First-principles data

Within r²SCAN, Sb2SeO6 (Ccce) (remark: doubtful) is found to have an electron band mass of 0.60 mₑ.
ScNbO4 (P-4m2) was studied in MGGAC (remark: doubtful), where its electron band mass equals 0.71 mₑ.
Within mBJ, Sn$_{3}$SiS$_{4}$Se$_{4}$ (P2/m, No. 10) (+1.5% biaxial strain in the (100) plane, other dimensions held) is found to have an electron band mass of 0.48 mₑ.
Within PBEsol+D3(BJ), Mg$_{2}$SiO$_{4}$ (P$\bar{3}$m1, No. 164) (-1.6% biaxial strain in the (0001) plane) is found to have an electron band mass of 0.40 mₑ.
Lu$_{2}$Cu$_{2}$SrPbTe$_{6}$ (Amm2, No. 38) was studied in r²SCAN (remark: doubtful: two programs disagree under PBEsol), where its electron band mass equals 0.49 mₑ.
Within mBJ, 8H-SiC (P63mc) (-1.6% biaxial strain in the (11-20) plane) is found to have an electron band mass of 0.41 mₑ. When unstrained SiC (alpha, wurtzite, P63mc) is measured, the electron mass is 0.6 m_e (300 K).
Ba4Hf3S10 (I4/mmm) was studied in GGA-PBEsol, where its electron band mass equals 0.23 mₑ.
Within WC, AgCdPS4 (I-4) is found to have an electron band mass of 0.27 mₑ.
Sc$_{2}$CF$_{2}$ (R$\bar{3}$m, No. 166) (+1.5% shear strain between [11-20] and [0001]) was studied in GLLB-SC (remark: doubtful: the result may have an error that comes from the set-up or the analysis), where its electron band mass equals 0.75 mₑ.
Within r²SCAN, YSc$_{2}$InN$_{4}$ (Pmmm, No. 47) is found to have an electron band mass of 0.34 mₑ.
C$_{16}$H$_{4}$Cl$_{4}$N$_{4}$ (P$\bar{1}$, No. 2) was studied in rVV10, where its electron band mass equals 4.11 mₑ.
Within r²SCAN, CdSiN$_{2}$ (I$\bar{4}$2d, No. 122) (-1.2% biaxial strain in the (001) plane) is found to have an electron band mass of 0.32 mₑ.
C$_{14}$H$_{4}$I$_{6}$N$_{4}$ (P$\bar{1}$, No. 2) was studied in r²SCAN+D3(BJ) (remark: doubtful), where its electron band mass equals 5.11 mₑ.
Within LDA, Ge$_{2}$ZnO$_{3}$ (P2$_{1}$/m, No. 11) is found to have an electron band mass of 1.69 mₑ.
Within PBEsol+D3(BJ), TeAsI (P2$_{1}$/m, No. 11) (-1.2% biaxial strain in the (100) plane) is found to have an electron band mass of 0.23 mₑ.
Within r²SCAN+rVV10, Ce$_{2}$TiO$_{6}$ (P$\bar{3}$m1, No. 164) (remark: doubtful) is found to have an electron band mass of 3.97 mₑ.
Rb2Pt3S4 (Fmmm) (-1% biaxial strain in the (001) plane) was studied in r²SCAN, where its electron band mass equals 0.84 mₑ.
Within r²SCAN, Cd$_{4}$SSe$_{2}$Te (I$\bar{4}$2m, No. 121) is found to have an electron band mass of 0.10 mₑ.
Within HSE, La$_{2}$S$_{2}$HF (P$\bar{6}$m2, No. 187) (on the lattice of La2Se2HF) is found to have an electron band mass of 0.44 mₑ.
Within GGA-PBEsol, KScTe$_{2}$ (P6$_{3}$/mmc, No. 194) is found to have an electron band mass of 0.59 mₑ.
Sb$_{4}$N$_{6}$Se (Pnnm, No. 58) was studied in r²SCAN, where its electron band mass equals 0.29 mₑ.
Within TASK, cinnabar-type HgSe (P3221) (+3.6% shear strain between [11-20] and [1-100]) is found to have an electron band mass of 0.45 mₑ. When unstrained HgSe (F-43m) is measured, the electron mass is 0.03 m_e (density-of-states).
BaSiO$_{3}$ (R$\bar{3}$m, No. 166) (-1.5% biaxial strain in the (0001) plane) was studied in r²SCAN, where its electron band mass equals 0.43 mₑ.
CdPb$_{2}$SnS$_{4}$ (C2/m, No. 12) was studied in TM, where its electron band mass equals 0.24 mₑ.
Within rSCAN, elpasolite Cs$_{2}$NaYBr$_{6}$ (Fm$\bar{3}$m, No. 225) (+1.6% biaxial strain in the (001) plane) is found to have an electron band mass of 1.40 mₑ.
Within GGA-PBEsol, LiBi2NbSe6 (C2/m) (remark: doubtful: the gap is so narrow that the bands may be inverted) is found to have an electron band mass of 0.28 mₑ.
C$_{4}$H$_{8}$Cl$_{2}$N$_{8}$Zn (P2$_{1}$/c, No. 14) (at 3 GPa) was studied in LDA, where its electron band mass equals 2.26 mₑ.
SrTa$_{2}$O$_{6}$ (C2/m, No. 12) (+0.5% biaxial strain in the (100) plane) was studied in r²SCAN, where its electron band mass equals 1.16 mₑ.
Within r²SCAN, layered hexagonal MgMoN$_{2}$ (+1.5% biaxial strain in the (0001) plane) is found to have an electron band mass of 0.56 mₑ.
Within r²SCAN, Bi$_{2}$WO$_{6}$ (Aea2, No. 41) (remark: doubtful) is found to have an electron band mass of 1.83 mₑ.
Within HSE, HfAl2F8 (C2/m) (-2% biaxial strain in the (010) plane) (remark: doubtful) is found to have an electron band mass of 3.73 mₑ.
Sr4SeTe3 (Cmmm) (+2.4% uniaxial strain along [100]) was studied in GLLB-SC (remark: doubtful), where its electron band mass equals 0.39 mₑ.